{"formula": "Cu5Zr", "sg": "#191", "case": "hafnium substitutional on zirconium, 1-in-6 replacement", "xc": "OFR2", "density of states within about 0.4 eV of the Fermi energy [states/eV per atom]": 0.692}
{"formula": "CuMgO2", "sg": "#67", "xc": "r2SCAN+SOC", "density of states within about 0.4 eV of the Fermi energy [states/eV per atom]": 0.270}
{"formula": "Ge2BiGaTe5", "sg": "R3m", "case": "Al substituting for Ge (site 1 of 2), 25% Al", "xc": "TASK", "density of states within about 0.4 eV of the Fermi energy [states/eV per atom]": 0.238}
{"formula": "PdBa6N", "sg": "#12", "case": "lead substitutional on palladium, 25% Pb substitution", "xc": "r2SCAN+rVV10", "density of states within about 0.4 eV of the Fermi energy [states/eV per atom]": 0.974}
{"formula": "LuPtSn", "sg": "P31m", "case": "neutral Sn-on-Pt antisite (next to 3 Lu and 6 Sn), 27-atom cell", "xc": "r2SCAN+D3(BJ)-ATM+SOC", "density of states within about 0.4 eV of the Fermi energy [states/eV per atom]": 0.293}
{"formula": "Nb2F5", "sg": "#229", "case": "neutral native niobium interstitial, 42-atom simulation cell", "xc": "MS-PBEl", "remark": "doubtful: the average over energy may be far from the value at the Fermi level itself, and can even change the other way", "density of states within about 0.4 eV of the Fermi energy [states/eV per atom]": 0.127}
{"formula": "Ru5Rh2Al7", "sg": "P2/m", "case": "Cu substituting for Rh, 1 in 4", "xc": "hybrid DFT (HSE06)", "density of states within about 0.4 eV of the Fermi energy [states/eV per atom]": 0.329}
{"formula": "WNbTa6C8", "sg": "#71", "xc": "DFT (LDA)", "density of states within about 0.4 eV of the Fermi energy [states/eV per atom]": 0.343}
{"formula": "Ni4La2GeP3", "sg": "#99", "xc": "TASK", "density of states within about 0.4 eV of the Fermi energy [states/eV per atom]": 0.468}
{"formula": "SnZnAu2Sr", "sg": "#119", "xc": "DFT (PBEsol)", "density of states within about 0.4 eV of the Fermi energy [states/eV per atom]": 0.451}
{"formula": "HfZr2TiN4", "sg": "P3m1", "case": "neutral N vacancy (next to 3 Hf and 3 Zr), 32-atom cell", "xc": "r2SCAN+rVV10", "density of states within about 0.4 eV of the Fermi energy [states/eV per atom]": 0.329}
{"formula": "Sn2CuS4", "sg": "#141", "case": "zinc substitutional on copper, 1-in-4 replacement", "xc": "DFT (r2SCAN)", "density of states within about 0.4 eV of the Fermi energy [states/eV per atom]": 0.390}
{"formula": "MoTiNb2C4", "sg": "#119", "case": "iron substitutional on molybdenum, 1-in-4 replacement", "xc": "r2SCAN+rVV10", "density of states within about 0.4 eV of the Fermi energy [states/eV per atom]": 0.379, "spin polarization near the Fermi level [%]": -3.97, "total spin magnetic moment of the cell [Bohr magnetons]": 4.526, "highest spin magnetic moment among all atomic sites [Bohr magnetons]": 3.410}
{"formula": "Sn2Hf3Se5Te5", "sg": "#1", "xc": "HISS", "density of states within about 0.4 eV of the Fermi energy [states/eV per atom]": 0.072}
{"formula": "Pt3RuLa2P4", "sg": "#115", "xc": "hybrid DFT (HSE06)", "density of states within about 0.4 eV of the Fermi energy [states/eV per atom]": 0.291}
{"formula": "Al3PtTi2", "sg": "#65", "case": "neutral platinum vacancy, 36-atom simulation cell", "xc": "hybrid DFT (HSE06)", "density of states within about 0.4 eV of the Fermi energy [states/eV per atom]": 0.423}
{"formula": "Co2La3Ge4", "sg": "#12", "case": "bismuth substitutional on germanium (3-fold site), 1-in-12 replacement", "xc": "DFT (PBEsol)", "density of states within about 0.4 eV of the Fermi energy [states/eV per atom]": 0.718}
{"formula": "Ga2Mg5", "sg": "#15", "case": "aluminum substitutional on gallium, 1-in-8 replacement", "xc": "AM05", "density of states within about 0.4 eV of the Fermi energy [states/eV per atom]": 0.336}
{"formula": "antiperovskite ZnNi3C", "case": "aluminum substitutional on zinc, 1-in-8 replacement", "xc": "r2SCAN+rVV10", "density of states within about 0.4 eV of the Fermi energy [states/eV per atom]": 0.638}
{"formula": "V2Ta Laves phase", "sg": "#227", "case": "calcium substitutional on tantalum, 1-in-8 replacement", "xc": "hybrid DFT (HSE06)", "density of states within about 0.4 eV of the Fermi energy [states/eV per atom]": 0.843}
{"formula": "TaZrCrC3", "sg": "#44", "case": "sulfur substitutional on carbon (site 1 of 3), 1-in-15 replacement", "xc": "DFT (LDA)", "density of states within about 0.4 eV of the Fermi energy [states/eV per atom]": 0.471, "spin polarization near the Fermi level [%]": 21.24, "total spin magnetic moment of the cell [Bohr magnetons]": 7.122, "highest spin magnetic moment among all atomic sites [Bohr magnetons]": 1.795}
{"formula": "GaRuSr2", "sg": "#160", "case": "aluminum substitutional on gallium, 25% Al substitution", "xc": "hybrid DFT (HSE06)", "density of states within about 0.4 eV of the Fermi energy [states/eV per atom]": 0.561}
{"formula": "Al4BN4P", "sg": "#8", "xc": "DFT (r2SCAN)", "density of states within about 0.4 eV of the Fermi energy [states/eV per atom]": 0.084}
{"formula": "Ta3TiC2Sn2", "sg": "#156", "case": "neutral carbon vacancy (next to 6 Ta), 32-atom simulation cell", "xc": "DFT (PBEsol)", "density of states within about 0.4 eV of the Fermi energy [states/eV per atom]": 0.527}
{"formula": "WSiGe", "sg": "#38", "xc": "TASK", "density of states within about 0.4 eV of the Fermi energy [states/eV per atom]": 0.304}
{"formula": "In4AuBa2Ge3", "sg": "#115", "case": "mercury substitutional on indium (site 3 of 3), 25% Hg substitution", "xc": "DFT (r2SCAN)", "density of states within about 0.4 eV of the Fermi energy [states/eV per atom]": 0.386}
{"formula": "NbZrCN", "sg": "#99", "case": "hafnium substitutional on niobium (next to 1 C and 5 N), 25% Hf substitution", "xc": "DFT (r2SCAN)", "density of states within about 0.4 eV of the Fermi energy [states/eV per atom]": 0.320}
{"formula": "MgV4GaC2", "sg": "P-6m2", "case": "neutral Ga-on-Mg antisite, 32-atom cell", "xc": "r2SCAN+SOC", "density of states within about 0.4 eV of the Fermi energy [states/eV per atom]": 0.580}
{"formula": "In2Pt3", "sg": "#194", "case": "cobalt substitutional on platinum, 1-in-24 replacement", "xc": "DFT (PBEsol)", "density of states within about 0.4 eV of the Fermi energy [states/eV per atom]": 0.310, "spin polarization near the Fermi level [%]": -25.04, "total spin magnetic moment of the cell [Bohr magnetons]": 0.803, "highest spin magnetic moment among all atomic sites [Bohr magnetons]": 1.081}
{"formula": "Al2CoPt5Pd", "sg": "#42", "xc": "SOGGA", "density of states within about 0.4 eV of the Fermi energy [states/eV per atom]": 0.779, "spin polarization near the Fermi level [%]": -41.88, "highest spin magnetic moment among all atomic sites [Bohr magnetons]": 1.645}
{"formula": "Bi5PtSr8", "sg": "#82", "case": "neutral bismuth vacancy (site 2 of 2), 28-atom simulation cell", "xc": "DFT (r2SCAN)", "density of states within about 0.4 eV of the Fermi energy [states/eV per atom]": 0.169}
{"formula": "Pd2Si", "sg": "#157", "case": "copper substitutional on palladium (4-fold site), 1-in-18 replacement", "xc": "hybrid DFT (HSE06)", "density of states within about 0.4 eV of the Fermi energy [states/eV per atom]": 0.142}